{"compound": "atomic N adsorbed on fluorinated wurtzite ZnO(0001), with 5.6 bridging F per nm²", "system": "θ = 0.92 nm⁻²", "method": "r2SCAN+rVV10", "remark": "the slab has an unscreened polarization field; a bond of the surface opens", "deformation energy of the surface [eV]": 2.26, "interaction energy of the deformed adsorbate and surface [eV]": -4.05, "nonlocal dispersion term of the adsorption energy [eV]": -0.10, "zero-point energy change on adsorption [eV]": 0.11, "highest harmonic wavenumber of the adsorbate [cm-1]": 1018}
{"compound": "AlMe2(OiPr) adsorbed on GaN(0001), with OH on three in four of the top Ga atoms and H2O on the rest", "system": "molecular adsorption, coverage 0.95 nm⁻²", "method": "r2SCAN+rVV10", "remark": "the slab has an unscreened polarization field; the surface is metastable, as it has a lower form; at best metastable, as a reacted form is lower in r2SCAN+rVV10", "deformation energy of the surface [eV]": 2.47, "deformation energy of the adsorbate [eV]": 1.16, "interaction energy of the deformed adsorbate and surface [eV]": -5.80, "nonlocal dispersion term of the adsorption energy [eV]": -0.49}
{"compound": "ZrCl₄ on clean Cu(110)", "system": "molecular adsorption, coverage 0.93 nm⁻²", "method": "r2SCAN+rVV10", "deformation energy of the surface [eV]": 0.11, "deformation energy of the adsorbate [eV]": 2.74, "interaction energy of the deformed adsorbate and surface [eV]": -5.62, "nonlocal dispersion term of the adsorption energy [eV]": -0.72, "zero-point energy change on adsorption [eV]": 0.02, "highest harmonic wavenumber of the adsorbate [cm-1]": 305}
{"compound": "CO₂ on clean Ti(0001)", "system": "molecular adsorption, coverage 0.84 nm⁻²", "method": "r2SCAN+rVV10", "remark": "the slab's magnetism is unchecked; the slab's magnetism is probably much exaggerated", "deformation energy of the surface [eV]": 0.35, "deformation energy of the adsorbate [eV]": 5.44, "interaction energy of the deformed adsorbate and surface [eV]": -9.51, "nonlocal dispersion term of the adsorption energy [eV]": -0.26, "zero-point energy change on adsorption [eV]": -0.04, "highest harmonic wavenumber of the adsorbate [cm-1]": 1000}
{"compound": "adsorbed methanol (MeOH) on the bare (110) facet of GaP", "system": "molecular adsorption, coverage 0.80 nm⁻²", "method": "r2SCAN+rVV10", "deformation energy of the surface [eV]": 0.14, "deformation energy of the adsorbate [eV]": 0.03, "interaction energy of the deformed adsorbate and surface [eV]": -1.31, "nonlocal dispersion term of the adsorption energy [eV]": -0.17, "zero-point energy change on adsorption [eV]": 0.06, "highest harmonic wavenumber of the adsorbate [cm-1]": 3352}
{"compound": "WF₆/α-cristobalite SiO₂(101) with 4.9 OCH₃ nm⁻²", "system": "molecular adsorption, coverage 0.61 nm⁻²", "method": "r2SCAN+rVV10", "deformation energy of the surface [eV]": 0.10, "deformation energy of the adsorbate [eV]": 0.02, "interaction energy of the deformed adsorbate and surface [eV]": -0.49, "nonlocal dispersion term of the adsorption energy [eV]": -0.32}
{"compound": "CF₂ on clean Ni(100)", "system": "molecular adsorption, coverage 1.04 nm⁻²", "method": "r2SCAN+rVV10", "remark": "at best metastable, as a reacted form is lower in r2SCAN+rVV10", "deformation energy of the surface [eV]": 0.08, "deformation energy of the adsorbate [eV]": 0.09, "interaction energy of the deformed adsorbate and surface [eV]": -3.04, "nonlocal dispersion term of the adsorption energy [eV]": -0.21, "zero-point energy change on adsorption [eV]": 0.06, "highest harmonic wavenumber of the adsorbate [cm-1]": 1047}
{"compound": "MoCl₅ on θ-TaN(0001) capped by one full layer of NH standing in for the next N layer", "system": "molecular adsorption, coverage 1.12 nm⁻²", "method": "r2SCAN+rVV10", "remark": "the program warned about an electronic state; an idealized termination", "deformation energy of the surface [eV]": 0.10, "deformation energy of the adsorbate [eV]": 0.30, "interaction energy of the deformed adsorbate and surface [eV]": -2.48, "nonlocal dispersion term of the adsorption energy [eV]": -0.52, "zero-point energy change on adsorption [eV]": 0.00, "highest harmonic wavenumber of the adsorbate [cm-1]": 444}